Be2Si2P3As (C2), Sn_Si, 1 of 16 replaced | r2SCAN (remark: doubtful: the cell isn't fully relaxed) | calculated maximum bandgap in the neighbourhood of the Fermi energy 1.267 eV | calculated energy separation between the highest filled and lowest empty states 1.267 eV
InAg2NaCl6 (R3) | DD-RSH-CAM | calculated maximum bandgap in the neighbourhood of the Fermi energy 5.198 eV | calculated energy separation between the highest filled and lowest empty states 5.198 eV
Cd4Mg2S3Se3 (P2/m), Te_Se (next to 2 Cd and 4 Mg), 1 of 6 replaced | HSE03 | calculated maximum bandgap in the neighbourhood of the Fermi energy 0.529 eV | calculated energy separation between the highest filled and lowest empty states 0.529 eV
AgAlTe2 (I-42d), Na substituting for Ag, 1 in 8 | HSE06 | calculated maximum bandgap in the neighbourhood of the Fermi energy 2.164 eV | calculated energy separation between the highest filled and lowest empty states 2.164 eV; vs experiment: undoped AgAlTe2 (chalcopyrite, I-42d): band gap 2.27 eV (direct)
delafossite copper indium oxide (R-3m), Lu_In, 1 of 7 replaced | HSE06 | calculated maximum bandgap in the neighbourhood of the Fermi energy 1.942 eV | calculated energy separation between the highest filled and lowest empty states 1.942 eV
hexagonal molybdenum ditelluride, vanadium replacing Mo, 1 of 8 replaced | HSE06 | calculated maximum bandgap in the neighbourhood of the Fermi energy 0.401 eV | calculated energy separation between the highest filled and lowest empty states 0.286 eV | M_tot per cell 1 μ_B | maximum atom-resolved spin moment 1.425 μ_B; vs experiment: undoped MoTe2 (P63/mmc): band gap 1.0 eV (indirect, bulk)
VAgF6 (R-3), neutral Vac_V, simulation box of 32 atoms | RS-DDH | calculated maximum bandgap in the neighbourhood of the Fermi energy 0.621 eV | calculated energy separation between the highest filled and lowest empty states 0.000 eV | M_tot per cell 1 μ_B | maximum atom-resolved spin moment 0.149 μ_B
kapellasite (H6Cu3ZnO6Cl2), neutral Zn_Cu, simulation box of 36 atoms | GW (G₀W₀@r²SCAN) (remark: doubtful) | calculated maximum bandgap in the neighbourhood of the Fermi energy 3.654 eV